DFT results

| Formula | Theory | Remark | Result |
|---|---|---|---|
| ScSi deposited on Si(100) | r2SCAN | - | energy per unit interface area 1.07 J/m² |
| cubic Mg$_{2}$Ge(111) covered by hexagonal Hf$_{2}$S(0001) | r2SCAN+rVV10 | this method failed a lab check: work of separation | work of separation 1.82 J/m² |
| rock salt-type VN(001) with an Ag(111) overlayer | r2SCAN+rVV10 | - | contact angle 83.0 °; interlayer distance at the interface 2.50 Å |
| tetragonal Pd$_{4}$Se(100)/cubic Si(100), fit 3 | r2SCAN+rVV10 with HSE06 band edges | this method failed a lab check: a barrier's change between two metals on one substrate | n-type SBH 0.432 eV; p-type SBH 0.684 eV |
| orthorhombic IrGe(001)/monoclinic Gd$_{3}$BiO$_{3}$(001) | r2SCAN+rVV10 with HSE06 band edges | this method failed a lab check: a barrier's change between two metals on one substrate; 4f levels left out | n-type SBH 1.04 eV; p-type SBH -0.421 eV |
| cubic ZnSe(100)/tetragonal SrO$_{2}$(001) interface | r2SCAN+rVV10 with HSE06 band edges | - | valence band lineup (ZnSe measured from SrO$_{2}$) 1.41 eV; conduction band lineup (ZnSe measured from SrO$_{2}$) -0.954 eV |
| orthorhombic Zn$_{2}$SnO$_{4}$(011) [spinel (111)] covered by orthorhombic PtGe(001) | r2SCAN+rVV10 | - | d$_{min}$ (film–substrate) 1.78 Å; interface dipole potential step ΔV -0.966 eV |
| orthorhombic RbO(011) covered by 3C-Ag(111) | r2SCAN+rVV10 | - | d$_{min}$ (film–substrate) 3.45 Å; interface dipole potential step ΔV 2.75 eV |